Calculated properties

Q: What does r²SCAN give for a-Y2O3/a-SiO2 interface with a nearby oxygen vacancy (2.7 Å deep in the a-Y2O3 layer measured from interface 1, bonded to 4 Y) (remark: one site in one model; one charge is only metastable; the glass itself may hold the carrier; not converged with the cell's size; the same calculation in HSE06 missed its lab check)?
A: The Fermi level above the amorphous Y2O3 VBM at which charge states -1 and -2 have equal formation energy is 4.32 eV.